Within DFT-r2SCAN, triclinic V$_{2}$Ti$_{2}$O$_{7}$ (010) (space group P$\bar{1}$) (t$_{film}$ = 10.0 Å) is found to have an ionization energy of 5.6 eV.

Within DFT-HSE06, monoclinic ordered In$_{0.2}$Ga$_{0.2}$Al$_{0.6}$Sb (010) (space group Cm) (t$_{film}$ = 6.6 Å) is found to have an ionization energy of 5.2 eV.

Within DFT-PBEsol, the (0001) surface of Nb2O3 (space group R-3) (9.6 Å film) is found to have an ionization energy of 4.9 eV.

The (010) surface of Ca2AlGeAs (space group P21/m) (16.9 Å film) was studied in EV93, where its ionization energy equals 3.4 eV.

trigonal Zn$_{3}$S$_{2}$Se (11$\bar{2}$0) (space group P3m1) (t$_{film}$ = 5.8 Å) was studied in DFT-PBEsol, where its ionization energy equals 5.9 eV.

Within DFT-r2SCAN, monoclinic CdHg$_{2}$S$_{3}$ (010) (space group Cc) (t$_{film}$ = 6.2 Å) is found to have an ionization energy of 5.8 eV.

A (110) slab of Tl$_{5}$BiTe$_{4}$ (around 9 Å in thickness, indices relative to the ordered structure's axes, outermost Tl exchanged for Ag) was studied in DFT-HSE06, where its ionization energy equals 5.0 eV.

Within DFT (LDA), rhombohedral Pb$_{4}$SnSeTe$_{4}$ (11$\bar{2}$0) (space group R$\bar{3}$m) (t$_{film}$ = 4.5 Å) is found to have an ionization energy of 4.9 eV.

Within DFT-r2SCAN, the (010) surface of CuBSSe (space group Cc) (10.8 Å film) is found to have an ionization energy of 5.3 eV.

monoclinic ordered Mg$_{0.5}$Cd$_{0.5}$Te (010) (space group C2/m) (t$_{film}$ = 4.2 Å) was studied in DFT-r2SCAN, where its ionization energy equals 5.2 eV.

A sheet of Ge2Sb2Se5 (space group P-3m1) (1 layer) was studied in DFT-r2SCAN, where its ionization energy equals 5.3 eV.

Within optB88-vdW, orthorhombic CaO$_{3}$ (100) (space group Aea2) (t$_{film}$ = 11.3 Å) is found to have an ionization energy of 4.5 eV.

Within sX-LDA, rhombohedral MgPbSe$_{2}$ (11$\bar{2}$0) (space group R3m) (t$_{film}$ = 10.0 Å) is found to have an ionization energy of 5.3 eV.

orthorhombic ordered Mg$_{0.4}$Cd$_{0.4}$Zn$_{0.2}$S (100) (space group Imm2) (t$_{film}$ = 4.0 Å) was studied in HSE12s+SOC, where its ionization energy equals 6.9 eV.

The (010) surface of K5H3F2 (space group C2/m) (7.7 Å film) was studied in MS1, where its ionization energy equals 3.7 eV.

monoclinic PbCd$_{2}$Se$_{3}$ (010) (space group C2/c) (t$_{film}$ = 18.5 Å) was studied in DFT (LDA), where its ionization energy equals 4.8 eV.

orthorhombic PbHg$_{4}$Se$_{5}$ (100) (space group Imm2) (t$_{film}$ = 6.6 Å) was studied in DFT-r2SCAN, where its ionization energy equals 5.3 eV.

Within vdW-DF-C09, tetragonal Ag$_{2}$HgGeSe$_{4}$ (100) (space group I$\bar{4}$2m) (t$_{film}$ = 11.8 Å) is found to have an ionization energy of 5.7 eV.

Within DFT-r2SCAN, a free-standing 2D crystal of monoclinic HfPt$_{4}$S$_{4}$Se$_{6}$ (space group C2/m) (2-layer) is found to have an ionization energy of 5.7 eV.

Within r2SCAN+SOC, orthorhombic Ba$_{2}$CaF$_{6}$ (010) (space group Immm) (t$_{film}$ = 8.9 Å) is found to have an ionization energy of 6.7 eV.

Within LDA+U, a free-standing 2D crystal of tetragonal UNI (space group P4/nmm) (layer number N = 1) is found to have an ionization energy of 4.9 eV.

Within DFT-HSE06, a free-standing 2D crystal of scandium oxyiodide is found to have an ionization energy of 6.4 eV.

Within DFT-HSE06, orthorhombic In$_{2}$SnTeO$_{8}$ (010) (space group Cmmm) (t$_{film}$ = 10.5 Å) is found to have an ionization energy of 8.5 eV.

tetragonal Tl$_{2}$SeI$_{4}$ (101) (space group I4/mmm) (t$_{film}$ = 5.9 Å) was studied in DFT-HSE06, where its ionization energy equals 5.9 eV.

Within DFT-HSE06, orthorhombic Gd$_{2}$ZrO$_{5}$ (001) (space group Cmcm) (t$_{film}$ = 10.9 Å) is found to have an ionization energy of 4.9 eV.

Within optB86b-vdW, monoclinic ordered PbSnSe$_{0.5}$Te$_{1.5}$ (100) (space group C2/m) (t$_{film}$ = 21.8 Å) is found to have an ionization energy of 4.8 eV.

trigonal Ga$_{3}$N$_{2}$P (11$\bar{2}$0) (space group P3m1) (t$_{film}$ = 6.8 Å) was studied in DFT-PBEsol, where its ionization energy equals 5.2 eV.

orthorhombic BaCaZnP$_{2}$ (100) (space group Cmc2$_{1}$) (t$_{film}$ = 4.2 Å) was studied in optB88-vdW, where its ionization energy equals 2.7 eV.

rhombohedral NiPbF$_{6}$ (10$\bar{1}$0) (space group R$\bar{3}$) (t$_{film}$ = 6.0 Å) was studied in r2SCAN+rVV10, where its ionization energy equals 8.2 eV.

monoclinic Ba$_{2}$MgB$_{2}$S$_{6}$ (100) (space group C2/m) (t$_{film}$ = 14.9 Å) was studied in rSCAN, where its ionization energy equals 4.5 eV.

monoclinic KCaBrI$_{2}$ (010) (space group P2$_{1}$/m) (t$_{film}$ = 6.9 Å) was studied in DFT-HSE06, where its ionization energy equals 6.6 eV.

Within PBEsol+D3, orthorhombic CuGa$_{2}$AsSe$_{2}$ (010) (space group Cmc2$_{1}$) (t$_{film}$ = 10.3 Å) is found to have an ionization energy of 4.9 eV.